Simulation summary

crystal & space group & case & method & remark & formation energy [eV] \\
\hline
SnSi$_{3}$C$_{4}$ & P3m1 & V$_{\mathrm{C}}^{0}$ (site 2 of 4), pure-element reservoirs, 32-atom supercell & LDA & doubtful: it includes the strain energy of another functional's geometry & 0.33 \\
Ge$_{3}$SiO$_{8}$ & C2 & O$_{\mathrm{i}}^{0}$, pure-element reservoirs, 24-atom supercell & MS2 & doubtful: it includes the strain energy of another functional's geometry & 1.65 \\
chalcopyrite-type ZnGeP$_{2}$ & - & V$_{\mathrm{Zn}}^{0}$, pure-element reservoirs, 32-atom supercell & PBE+D3 & - & 3.14 \\
WMoS$_{2}$Se$_{2}$ & P3m1 & V$_{\mathrm{Se}}^{0}$ (next to 3 W), pure-element reservoirs, 24-atom supercell & PBE+D3(BJ) & - & 2.95 \\
InGaAl₂N₄ & Cm, #8 & neutral Gaᵢ defect, 32-atom supercell, referenced to the pure elements & PBE & - & 6.39 \\
zinc blende GaP & - & Ga$_{\mathrm{P}}^{0}$, phosphorus-rich, 32 atoms/cell & MACE-MPA-0+D3(BJ) (machine-learned potential) & - & 2.42 \\
Mg$_{2}$Sc & P6$_{3}$/mmc & V$_{\mathrm{Sc}}^{0}$, magnesium-rich, 24 atoms/cell & LAK & doubtful: it includes the strain energy of another functional's geometry & 1.93 \\
La$_{2}$C$_{2}$IBr & - & V$_{\mathrm{La}}^{0}$ (5-fold site) in a sheet, pure-element reservoirs, 24-atom supercell & LDA & doubtful: it includes the strain energy of another functional's geometry & 5.03 \\
TaNbN$_{2}$ & P$\bar{3}$m1 & V$_{\mathrm{N}}^{0}$ (next to 6 Nb), +1.2% biaxial (0001) strain, 32-atom supercell, elemental reference states & PBE & - & 2.71 \\
InAlP$_{2}$ & P3m1 & V$_{\mathrm{Al}}^{0}$ (site 1 of 2), pure-element reservoirs, 32-atom supercell & r2SCAN & doubtful & 5.08 \\
MgAl$_{2}$S$_{2}$Se$_{2}$ & I4$_{1}$md & V$_{\mathrm{Al}}^{0}$, pure-element reservoirs, 28-atom supercell & PBEsol & doubtful & 5.34 \\
NaLaZr2O6 & Imm2 & neutral La-on-Na antisite, 40-atom cell, from the pure elements & PBEsol & - & -0.60 \\
LuTe$_{2}$ & P4/nmm & Lu$_{\mathrm{i}}^{0}$, tellurium-rich, 24 atoms/cell & PBE & doubtful: it includes the strain energy of another functional's geometry & 6.09 \\
Cu$_{2}$InAlO$_{4}$ & P$\bar{3}$m1 & V$_{\mathrm{Cu}}^{0}$, pure-element reservoirs, 32-atom supercell & PET-OMat-S (machine-learned potential) & - & 0.84 \\
MgCdZn$_{3}$Se$_{5}$ & Imm2 & Cd$_{\mathrm{Zn}}^{0}$ (site 2 of 3), pure-element reservoirs, 30-atom supercell & SevenNet-l3i5 (machine-learned potential) & - & 0.21 \\
BaGa4Se7 & Pc & neutral Se vacancy (site 4 of 7), 24-atom cell, from the pure elements & r2SCAN & doubtful & 2.98 \\
vacancy-ordered double perovskite Rb$_{2}$SnCl$_{6}$ & Fm$\bar{3}$m & V$_{\mathrm{Rb}}^{0}$, pure-element reservoirs, 36-atom supercell & PBE+D3(BJ) & doubtful: it includes the strain energy of another functional's geometry & 5.84 \\
CdZn2STe2 & Cm & neutral Te vacancy (next to 1 Cd and 3 Zn), 36-atom cell, from the pure elements & PBEsol & - & 2.83 \\
Ag & C2/m & neutral Ag vacancy (site 1 of 2), 27-atom cell, from the pure elements & SCC-DFTB (tight binding) & - & 1.22 \\
sudburyite (PdSb) & P63/mmc & neutral Sb-on-Pd antisite, 32-atom cell, Sb-rich & r2SCAN & doubtful: it includes the strain energy of another functional's geometry & 1.72 \\
Ba$_{2}$TiSnO$_{6}$ & Amm2 & V$_{\mathrm{O}}^{0}$ (next to 1 Ti), pure-element reservoirs, 30-atom supercell & PBEsol & - & 5.49 \\
Sn$_{4}$S$_{5}$Se$_{3}$ & R3m & S$_{\mathrm{Se}}^{0}$, pure-element reservoirs, 24-atom supercell & LDA & doubtful & -0.28 \\
TaC & F$\bar{4}$3m & V$_{\mathrm{C}}^{0}$, carbon-rich, 32 atoms/cell & PET-MAD-S 1.6 (machine-learned potential) & - & 2.09 \\
HfZrCN & P4/mmm & neutral H interstitial, 32-atom cell, from the pure elements & PET-MAD-S 1.6 (machine-learned potential) & - & 1.29 \\
HfTiSe$_{2}$Te$_{2}$ & P3m1 & V$_{\mathrm{Se}}^{0}$ (next to 3 Hf), pure-element reservoirs, 24-atom supercell & r²SCAN+D3(BJ) & - & 4.30 \\
MgZn5O6 & Cm & neutral O vacancy (site 6 of 6), 36-atom cell, from the pure elements & SevenNet-0 (machine-learned potential) & - & 5.05 \\
Sc$_{3}$Al$_{2}$N$_{5}$ & R$\bar{3}$m & Al$_{\mathrm{Sc}}^{0}$ (site 2 of 2), pure-element reservoirs, 40-atom supercell & AM05 & doubtful: it includes the strain energy of another functional's geometry & 2.11 \\
alpha-GaF$_{3}$ & - & Ga$_{\mathrm{i}}^{0}$, fluorine-rich, 32 atoms/cell & PBEsol & doubtful & 13.78 \\
MgZn$_{2}$O$_{3}$ & P3m1 & V$_{\mathrm{Zn}}^{0}$ (site 2 of 4), pure-element reservoirs, 36-atom supercell & revPBE & doubtful: it includes the strain energy of another functional's geometry & 5.25 \\
GaAlSb2 & R3m & neutral Ga-on-Al antisite, 28-atom cell, from the pure elements & PBE & - & 0.01 \\
TaNbS$_{2}$F$_{4}$ & P4/mmm & Nb$_{\mathrm{Ta}}^{0}$, pure-element reservoirs, 32-atom supercell & PET-OMAD-S (machine-learned potential) & - & -0.07 \\
L12 TaCo3 & Pm-3m & neutral Co-on-Ta antisite, 32-atom cell, Co-rich & PBEsol & - & 1.18 \\